When TiTe2 (P-3m1) is measured, the formation enthalpy is -50.9 kcal/mol. With r2SCAN+rVV10, we obtain for 1T-TiTe2 (P-3m1) (remark: doubtful: it includes the strain energy of another functional's geometry) an energy of formation of -0.83 eV per atom.